XeF2 adsorbed on bare θ-TaN(0001), ending in Ta, coverage 1.12 per nm², reacted: split into Xe (on Ta) and 2 × F (on Ta), 2 Xe-F bonds opened; rev-vdW-DF2 (remark: the surface is metastable, as it has a lower form); shortest adsorbate–surface F–Ta distance: 2.20 angstrom